formula	space group	system	functional	DOS within ~0.2 eV of E<sub>F</sub> [states/eV per atom]
LaNiCu<sub>2</sub>	P-1	(001) surface plane, 18.0 Å thin film	HSE12s	0.495